Q: What does r²SCAN give for Au on Al's site in alpha-Al2O3 (R-3c) (charge +2, atom: Al with 6 O at 1.80 to 2.10 Å, 2.8 Å from the defect)?
A: The Bader charge of Al (ground state) is 2.50 e and the change in the Bader charge of Al (from the perfect crystal) is -0.01 e.